First-principles data

ZrAuGa (P-6m2), (10-13) surface
functional: r2SCAN
surface energy per unit area: 1.63 J/m^2

chalcopyrite AgAlSe₂, wavelength: 355, thickness: 2000, diameter: 50, bias: 3, gap: HSE06, bands: semilocal, hole mobility: 310
functional: a device simulation on DFT inputs
remark: with an input set by hand
hole mobility in the photodiode: 310.0 cm²/Vs

Cu₂ZnSiTe₄ (I-4, tetragonal), temperature: 600, bands: hse06, carriers: electrons, doping: 19
functional: strained cells' stresses (r²SCAN+rVV10)
longitudinal elastic constant supplied to AMSET: 97 GPa

Nb₂CuAl₃ (P4₃32, cubic), (210) face
functional: r2SCAN
surface energy per unit area: 2.41 J/m^2